| compound | symmetry | system | theory | remark | result |
|---|---|---|---|---|---|
| monoclinic O2Zr | - | Si replacing Zr, net spin moment: 0 μB for charge 0, 1 μB for charge -1, metastable defect configuration for charge -1 | DD-r2SCAN | the host also self-traps holes; such values missed their lab check | E_em^vert (h⁺ capture, initial q = -1) 4.64 eV |
| monoclinic HfO2 | P2_1/c, #14 | Hg replacing Hf, overall spin moment 0 μB when the defect charge is +2, 1 μB when it is +1 | DFT (r2SCAN) | such energies were too low in their lab check | E_em for electron capture at q = +2 (vertical, if radiative) 3.22 eV |
| diamond cubic Si | - | substitutional vanadium atom, overall spin moment 1 μB when the defect charge is 0, 2 μB when it is -1 | hybrid DFT (HSE06) | the spin is unsure; such energies were too low in their lab check | E_em for electron capture at q = 0 (vertical, if radiative) 0.89 eV; vertical excitation energy from the defect level to the CBM, initial charge state -1 0.96 eV; E_em^vert (h⁺ capture, initial q = -1) 0.18 eV; vertical photoionization energy for hole emission from charge state 0 0.25 eV |
| alpha-Al2O3 | R-3c | interstitial Au, net spin 1 μB at charge +2 and 0 μB at charge +1 | DD-r2SCAN | the same atoms are lower as another defect; it has rearranged away from the named sites; such values missed their lab check | E_em for electron capture at q = +2 (vertical, if radiative) 4.48 eV; vertical excitation energy from the defect level to the CBM, initial charge state +1 7.67 eV; E_em^vert (h⁺ capture, initial q = +1) 2.48 eV; vertical photoionization energy for hole emission from charge state +2 5.67 eV |
| GaInO4Zn | P2/m, #10 | vacancy–vacancy complex (V_O–V_In), ordered cations, In-site coordination 6 O (2.19 Å mean) and O-site coordination 3 In + 1 Zn (2.12 Å mean), magnetic moment 1 μB at charge 0 and 0 μB at charge -1 | HISS | such values missed their lab check | E_em for electron capture at q = 0 (vertical, if radiative) 0.98 eV; vertical excitation energy from the defect level to the CBM, initial charge state -1 3.61 eV; E_em^vert (h⁺ capture, initial q = -1) 0.43 eV; vertical photoionization energy for hole emission from charge state 0 3.07 eV |
| β-Ga2O3 | C2/m | As on O's site, on the O site with 4 Ga neighbours at a mean 2.01 Å, net spin 1 μB at charge +4 and 0 μB at charge +3 | DD-r2SCAN | it has rearranged away from the named sites; one charge is never the lowest (negative U); an unsure charge correction; such values missed their lab check | E_em for electron capture at q = +4 (vertical, if radiative) 1.46 eV; vertical excitation energy from the defect level to the CBM, initial charge state +3 4.73 eV |
| beta-N4Si3 | P6_3/m, #176 | Mg replacing Si, overall spin moment 2 μB when the defect charge is 0, 1 μB when it is -1 | DFT (r2SCAN) | depends on the cell's size; such energies were too low in their lab check | E_em for electron capture at q = 0 (vertical, if radiative) 4.45 eV; vertical excitation energy from the defect level to the CBM, initial charge state -1 4.97 eV; vertical photoionization energy for hole emission from charge state 0 0.54 eV |
| 4H-SiC | P63mc | S on Si's site, on the quasi-cubic site of Si, net spin 1 μB at charge +1 and 0 μB at charge 0 | hybrid DFT (HSE06) | the same atoms are lower as another defect; such energies were too low in their lab check | E_em for electron capture at q = +1 (vertical, if radiative) 0.52 eV; vertical excitation energy from the defect level to the CBM, initial charge state 0 1.38 eV; E_em^vert (h⁺ capture, initial q = 0) 1.76 eV; vertical photoionization energy for hole emission from charge state +1 2.62 eV |
| C | Fd-3m, #227 | substitutional Ni atom, overall spin moment 0 μB when the defect charge is +2, 1 μB when it is +1 | DFT (r2SCAN) | such energies were too low in their lab check | E_em for electron capture at q = +2 (vertical, if radiative) 4.12 eV; vertical photoionization energy for hole emission from charge state +2 0.23 eV |
| zinc-blende Si0.5Ge0.5 | - | Si vacancy, ordered compound, not a random alloy, M_tot(q = 0) = 2 μB, M_tot(q = -1) = 3 μB, q = 0 in a local, not global, energy minimum | DD-r2SCAN | the spin is unsure; such values missed their lab check | E_em for electron capture at q = 0 (vertical, if radiative) 0.66 eV; vertical excitation energy from the defect level to the CBM, initial charge state -1 0.84 eV; E_em^vert (h⁺ capture, initial q = -1) 0.26 eV; vertical photoionization energy for hole emission from charge state 0 0.44 eV |
| hexagonal GaN | - | Ru replacing Ga, net spin moment: 3 μB for charge 0, 4 μB for charge -1, metastable defect configuration for charge 0 | HISS | a lower electronic state was found; the spin is unsure; such values missed their lab check | E_em for electron capture at q = 0 (vertical, if radiative) 0.66 eV; vertical excitation energy from the defect level to the CBM, initial charge state -1 2.21 eV; E_em^vert (h⁺ capture, initial q = -1) 1.85 eV; vertical photoionization energy for hole emission from charge state 0 3.40 eV |
| diamond-cubic Ge | - | substitutional Hg atom, overall spin moment 1 μB when the defect charge is -1, 0 μB when it is -2 | hybrid DFT (HSE06) | such energies were too low in their lab check | E_em for electron capture at q = -1 (vertical, if radiative) 0.41 eV; vertical excitation energy from the defect level to the CBM, initial charge state -2 0.51 eV; E_em^vert (h⁺ capture, initial q = -2) 0.28 eV; vertical photoionization energy for hole emission from charge state -1 0.38 eV |